Simulation summary

When CdMg2Zn2Te5 (Pm) is calculated with LDA (remark: doubtful: it includes the strain energy of another functional's geometry), the formation energy referenced to the Cm phases of CdZn<sub>4</sub>Te<sub>5</sub> and CdMg<sub>4</sub>Te<sub>5</sub> is 12.72 meV per atom.